Computed values

Al₂GaN₂P (space group P3m1), neutral N vacancy (V_N) (next to 1 Al and 3 Ga), 24-atom cell, from the pure elements by r²SCAN-L (remark: doubtful: it includes the strain energy of another functional's geometry) -> defect formation energy 2.99 eV
Sc₆O₅ (space group C2/m), neutral Sc vacancy (V_Sc) (site 1 of 2), 33-atom cell, O-rich by DFT-HSE06 (remark: doubtful: it includes the strain energy of another functional's geometry) -> defect formation energy -4.71 eV
Cd3Zn4S7 (space group Cm), neutral Cd vacancy (site 1 of 3), 28-atom cell, from the pure elements by DFT-PBEsol -> defect formation energy 3.76 eV
TiHf2C2N (space group P3m1), neutral Ti vacancy, 24-atom cell, from the pure elements by DFT-HSE06 (remark: doubtful: it includes the strain energy of another functional's geometry) -> defect formation energy 7.12 eV
Nb₄Sr₃O₁₂ (space group Im3̄), neutral Sr antisite on the Nb site (Sr_Nb), 38-atom cell, from the pure elements by optB88-vdW (remark: doubtful: it includes the strain energy of another functional's geometry) -> defect formation energy 1.52 eV
Ru₃MoV₂ (space group P4/mmm), neutral Ru vacancy (Vac_Ru) (14-fold site), 24-atom cell, from the pure elements by PET-OMAD-S (machine-learned potential) -> defect formation energy 1.80 eV
AgAuTi₄ (space group P4/mmm), neutral Ag antisite on the Ti site (Ag_Ti) (next to 4 Ag and 8 Ti), 24-atom cell, from the pure elements by DFT-PBEsol -> defect formation energy 0.79 eV
HgCd₄S₂Se₃ (space group Cm), neutral Se self-interstitial (Seᵢ), 30-atom cell, from the pure elements by DFT-HSE06 (remark: doubtful: it includes the strain energy of another functional's geometry) -> defect formation energy 1.79 eV
CuAu-ordered Ga₂AsSb, neutral Ga vacancy (V_Ga), 32-atom cell, from the pure elements by DFT (LDA) (remark: doubtful: it includes the strain energy of another functional's geometry) -> defect formation energy 2.58 eV
Zn₂CdMg₃O₆ (space group C222), neutral interstitial F atom (Fᵢ), 24-atom cell, from the pure elements by DFT-HSE06 (remark: doubtful: it includes the strain energy of another functional's geometry) -> defect formation energy 0.58 eV
FeScSi (space group P4/nmm), neutral Si vacancy (V_Si), 24-atom cell, from the pure elements by PET-OMat-S (machine-learned potential) -> defect formation energy 3.48 eV
Al₃Cu₂Ir₂Ru₃ (space group P1̄), neutral Al vacancy (V_Al) (8-fold site), 30-atom cell, from the pure elements by DFT-r2SCAN -> defect formation energy 4.39 eV
GeSi₃C (space group R3̄m), neutral C antisite on the Ge site (C_Ge), 40-atom cell, from the pure elements by DFT-r2SCAN -> defect formation energy 4.42 eV
Bi2InSe4I (space group C2/m), neutral I interstitial, 24-atom cell, from the pure elements by DFT-HSE06 (remark: doubtful: it includes the strain energy of another functional's geometry) -> defect formation energy 1.93 eV
PtCoSi (space group F4̄3m), neutral Si antisite on the Pt site (Si_Pt), 24-atom cell, from the pure elements by DFT (LDA) -> defect formation energy 1.25 eV
Ti5Ru2C3 (space group R-3m), neutral Ru-on-Ti antisite (site 3 of 3), 40-atom cell, from the pure elements by SOGGA (remark: doubtful: it includes the strain energy of another functional's geometry) -> defect formation energy 1.47 eV
NiBa₄ (space group Fdd2), neutral Ba vacancy (V_Ba) (13-fold site), 30-atom cell, Ni-rich by DFT-r2SCAN -> defect formation energy 1.33 eV
V₂Zr₂HfN₅ (space group R3̄m), neutral Hf vacancy (Vac_Hf), 40-atom cell, from the pure elements by vdW-DF2 (remark: doubtful: it includes the strain energy of another functional's geometry) -> defect formation energy 0.89 eV
SnCa₂S₄ (space group Ama2), neutral Sn vacancy (V_Sn), 28-atom cell, from the pure elements by PET-OMat-S (machine-learned potential) -> defect formation energy 3.07 eV
Ta4Mo2RuCo (space group R-3m), neutral Mo-on-Ta antisite (next to 3 Co, 4 Mo and 1 Ru), 32-atom cell, from the pure elements by DFT-r2SCAN -> defect formation energy 0.71 eV
In₅AgS₄Se₄ (space group P4̄2m), neutral In vacancy (V_In) (next to 4 S), 28-atom cell, from the pure elements by r²SCAN+D3(BJ)-ATM -> defect formation energy 4.30 eV
FeSr₂O₃F (space group I4mm), neutral F vacancy (V_F), 28-atom cell, from the pure elements by DFT-PBEsol -> defect formation energy 5.75 eV
In₅As₂Sb₃ (space group C2/m), neutral Sb antisite on the In site (Sb_In) (site 3 of 3), 30-atom cell, from the pure elements by DFT-r2SCAN -> defect formation energy 0.37 eV
Zn₂CdMgO₄ (space group I4̄2m), neutral Mg antisite on the Zn site (Mg_Zn), 32-atom cell, from the pure elements by BEEF-vdW -> defect formation energy -2.50 eV
ZnAgMgSr (space group R3m), neutral Ag antisite on the Mg site (Ag_Mg), 32-atom cell, from the pure elements by DFT-PBEsol -> defect formation energy 0.10 eV
RbScCr2O8 (space group C2/m), neutral Li interstitial, 36-atom cell, from the pure elements by DFT-PBEsol -> defect formation energy -1.82 eV
LiCs₂PO₄ (space group Cmc2₁), neutral interstitial H atom (Hᵢ), 32-atom cell, from the pure elements by DFT-HSE06 (remark: doubtful: it includes the strain energy of another functional's geometry) -> defect formation energy 3.40 eV
In₃Ag₂RhLa₃ (space group P31m), neutral In antisite on the Ag site (In_Ag), 27-atom cell, from the pure elements by SevenNet-0 (machine-learned potential) -> defect formation energy -0.28 eV
CuBa (space group R3̄m), neutral interstitial O atom (Oᵢ), 28-atom cell, Ba-rich by PBEsol+D3(BJ) (remark: doubtful: it includes the strain energy of another functional's geometry) -> defect formation energy -4.53 eV
SnPb₅SSe₅ (space group P1), neutral Se vacancy (V_Se) (site 2 of 5), 36-atom cell, from the pure elements by DFT (LDA) (remark: doubtful: it includes the strain energy of another functional's geometry) -> defect formation energy 2.69 eV
GaCu₂NiSc₄ (space group R3̄m), neutral Ni antisite on the Ga site (Ni_Ga), 32-atom cell, from the pure elements by DFT-r2SCAN -> defect formation energy 0.49 eV
Au5Cu4Al (space group P4/mmm), neutral Cu vacancy (next to 8 Au and 6 Cu), 40-atom cell, from the pure elements by PET-MAD-S 1.6 (machine-learned potential) -> defect formation energy 0.54 eV